1. InGaAlP₃ (space group Cm), (100) biaxial strain, ε = +0.8%: DFT-PBEsol hole effective mass (harmonic mean over directions) 0.239 m_e, strain-induced change in total energy 1.325 meV atom⁻¹, mean in-plane stress (negative in compression) 1.264 GPa
2. Na₃BN₂ (space group P2₁/c), (100) biaxial strain, ε = -1.6%: DFT-PBEsol hole effective mass (harmonic mean over directions) 2.947 m_e, strain-induced change in total energy 1.982 meV atom⁻¹, mean in-plane stress (negative in compression) -1.403 GPa
3. Ga₆AlP₃As₄ (space group R3m), uniaxial [112̄0] strain of -1.5%: DFT-PBEsol hole effective mass (harmonic mean over directions) 0.165 m_e, strain-induced change in total energy 1.992 meV atom⁻¹, axial stress under uniaxial loading (tensile positive) -1.893 GPa
4. LaYSc₂O₆ (space group I4̄2m): DFT (LDA) (remark: doubtful) hole effective mass (harmonic mean over directions) 1.008 m_e
5. BaLaBiI₈ (space group C2): PBEsol+D3(BJ) (remark: doubtful) hole effective mass (harmonic mean over directions) 0.816 m_e
6. GaInO₃ (space group R3c), (0001) biaxial strain, ε = +3%: DFT-PBE hole effective mass (harmonic mean over directions) 1.853 m_e, mean in-plane stress (negative in compression) 9.929 GPa
7. SnSi₅C₆ (space group C2), (100) biaxial strain, ε = +0.8%: DFT-r2SCAN hole effective mass (harmonic mean over directions) 0.484 m_e, strain-induced change in total energy 2.224 meV atom⁻¹, mean in-plane stress (negative in compression) 4.073 GPa
8. Ga₄NP₃ (space group P4̄m2), shear strain of +4.5% between the [100] and [001] directions: revPBE+D3(BJ) hole effective mass (harmonic mean over directions) 0.200 m_e, strain-induced change in total energy 7.791 meV atom⁻¹, τ 3.093 GPa